Calculated properties

formula & case & theory & remark & adsorption energy (negative if bound) [eV] \\
\hline
MeNH2 adsorbed on fluorinated α-Al2O3(0001), with 15.3 bridging F per nm² & intact molecule, surface coverage 0.73 nm^-2 & RPBE-D3//r²SCAN+rVV10 & not checked against measurements & -0.21 \\
InMe3 adsorbed on fluorinated monoclinic HfO2(001), with 7.6 bridging F per nm² & coverage 0.95 per nm², intact & rev-vdW-DF2//r²SCAN+rVV10 & not checked against measurements; one of several forms of this termination; the surface is metastable, as it has a lower form & -0.88 \\